Co2FeMn (#10), +1% uniaxial strain along [100] by PBE → distance from iron to the furthest atom in its first coordination sphere 2.501 Å, mean ε_trans -0.223 %
AlAuK2I6 (#123) by PBE+D3(BJ) → DOS near E_F (about ±0.2 eV) 0.098 states/eV per atom
ZnMgSe2 (#156), +1.5% uniaxial strain along [0001] by SevenNet-l3i5 (machine-learned potential) → E(ε) − E(0) 1.250 meV/atom, applied uniaxial stress (σ > 0 for tension) 1.063 GPa
Cr2CN (#166), no spin by r2SCAN → DOS near E_F (about ±0.4 eV) 1.287 states/eV per atom, energy referenced to the state obtained from a ferromagnetic (FM) initial guess 634.2 meV per Cr atom
β-sodium acid sulfate by SCAN (remark: doubtful) → harmonic average of the effective mass of holes over crystal directions 8.263 m0
GaAlNAs (P3m1), -1.6% biaxial strain in the (0001) plane by PBEsol → calculated energy band gap 0.00 eV
SnGe3Se4, two-dimensional structure, +0.8% biaxial strain in its plane by PBE+SOC → harmonic average of the effective mass of holes over crystal directions 0.249 m0
Zn2SeTe (#156), +4.5% shear strain between [11-20] and [1-100] by r2SCAN → calculated energy band gap 0.86 eV; vs measured: unstrained ZnSe0.5Te0.5 (alloy, F-43m): band gap = 2.3 eV